DFT results

dissociation of adsorbed CH3CH2I into adsorbed C2H5 and I on (CH3)3CN-precovered Mo(110) (2.9 (CH3)3CN per nm²), 1.75 nm² surface supercell; rev-vdW-DF2; breaking C-I bond distance at the TS 2.84 Å; imaginary frequency of the transition state (magnitude, rigid slab) 172 1/cm; net QTAIM charge on the adsorbate in the transition state -0.46 e; zero-point vibrational energy correction to the forward reaction barrier -0.05 eV